{"compound": "electron-attachment-induced OH loss from gas-phase RhF(OH) giving RhF⁻", "method": "B2GP-PLYP-D3(BJ)//ωB97X-D3(BJ)", "remark": "not checked against measurements; a ground state's spin is unsure", "thermochemical threshold at 0 K [eV]": 2.13}
{"compound": "electron-induced loss of a singly charged fluorine cation from gas-phase SnH₂F₂ leaving neutral SnH₂F and 2 free electrons", "method": "B2GP-PLYP-D3(BJ)//ωB97X-D3(BJ)", "remark": "not checked against measurements", "thermochemical threshold at 0 K [eV]": 22.39}
{"compound": "pristine Ir(111)", "system": "N atom (bonded to 2 C and Zr; one of 2 alike) of intact adsorbed Zr(NMe2)4, coverage 0.98 per nm²", "method": "r2SCAN+rVV10", "N–C bond length [Å]": 1.45, "N–Zr bond length [Å]": 2.07, "perpendicular height above the outermost heavy atom of the adsorbate-free substrate [Å]": 3.7}
{"compound": "I-adsorbed Cu(110) (θ = 11.2 I/nm², initially adsorbate-free surface)", "system": "removal of one surface atom as Cu(g), 0.72 nm² cell", "method": "r2SCAN+rVV10", "remark": "not checked against measurements; a rebuilt layer, which a real surface needn't reach; an upper bound; r2SCAN+rVV10's magnetism here may be an artefact", "energy of removal at the most favourable site found, using surface ligands where any are needed [eV]": 4.41}